First-principles data

formula; case; functional; remark; transition level above valence band of amorphous In3GaZn2O8 (+1/0) [eV]
In_Hf near the a-HfO2/a-In3GaZn2O8 interface; distance to interface 1 = 2.1 Å, in a-HfO2, O coordination number 8; HISS; "one site in one model; a metastable level in HSE06; involves a charge at which the stack's own anions bond to each other; the same calculation in HSE06 missed its lab check"; 1.65